Calculated properties

DFT (PBEsol) gives a neutral Ti vacancy (4-fold site) in a sheet of Ti2N2FBr (24-atom cell, from the pure elements) a formation energy of 10.0 eV.
DFT (PBEsol) predicts that VTaNbC3 [Imm2] has a lattice constant a of 3.079 Å, a lattice constant b of 4.368 Å, a lattice constant c of 9.218 Å, a density of 9.666 g/cm³, a mean distance to the nearest neighbour of 2.152 Å and a shortest distance between two atoms of 2.133 Å.
DFT (PBEsol) predicts that BaPbHfZrO6 [Pmmm] has a highest zone-centre vibration of the computed cell of 798.7 cm⁻¹.
SevenNet-0 (machine-learned potential) predicts that ordered Ba0.5Ca0.5PbTi2O6 [Amm2] has a volume of 14 Å³/atom.
MACE-MPA-0 (machine-learned potential) predicts that a neutral chromium antisite on the tungsten site ($\mathrm{Cr_{W}}$) in Cr$_{2}$WSi$_{6}$ [C222] (36-atom supercell, referenced to the pure elements) has a formation energy of 0.0 eV.
r2SCAN+rVV10 gives a sheet of SnO [Pmn21] (4 layers) an ionization energy of 5.2 eV. In experiments on SnO (P4/nmm), the ionisation energy is 4.65 eV (film, p-type, measured in air, photoelectron spectroscopy in air).
r2SCAN+D4 predicts that the (001) facet of fcc aluminum (thickness t = 8.0 Å) has a calculated band gap of 0.0 eV. When bulk Al (Fm-3m) is measured, the band gap is 0 eV (a metal, no gap).
DFT-LDA predicts that a neutral indium antisite on the gallium site ($\mathrm{In_{Ga}}$) (site 2 of 2) in AlGa$_{2}$InSb$_{4}$ [Pmm2] (32-atom supercell, referenced to the pure elements) (remark: doubtful: it includes the strain energy of another functional's geometry) has a formation energy of 0.0 eV.
DFT (PBEsol) gives the (10-11) surface of As3P [R-3m] (10.8 Å film) a mean distance to the nearest neighbour of 2.402 Å, a distance between the film's outermost nuclei of 7.901 Å and a shortest distance between two atoms of 2.372 Å.
DFT (PBE) predicts that the (010) facet of TiSc$_{2}$SiO$_{7}$ [Cm] (thickness t = 8.7 Å) has an electron affinity of 2.6 eV.
DFT (PBEsol) predicts that zinc at the indium position ($\mathrm{Zn_{In}}$) in InMo$_{3}$Te$_{3}$ [P6$_{3}$/m] (1 out of 4) has a lattice constant a of 9.248 Å, a lattice constant c of 4.571 Å, a mean distance from the doped site to its 9 nearest neighbours of 3.440 Å and a change in volume per atom of -1.384 %.
HSE06@PBE gives the (110) facet of ordered Hf$_{0.5}$Zr$_{0.5}$O$_{2}$ [I4$_{1}$/a] (thickness t = 3.6 Å) an electron affinity of 1.8 eV.